DFT results

Compound; Case; Functional; Remark; net Bader charge of the hafnium atom in the ground state [e]; Bader charge of Hf with the core hole (hole charge included) [e]
hydroxylated monoclinic HfO2(001), with 7.6 bridging OH per nm²; "surface Hf atom (bonded to 6 O, and to N of the adsorbate; 1.2 Å below the adsorbate-free surface's top heavy atom) beside intact adsorbed NF3, coverage 0.95 per nm²"; r2SCAN on r2SCAN+rVV10 geometries; at best metastable, as a reacted form is lower; 2.61; 2.76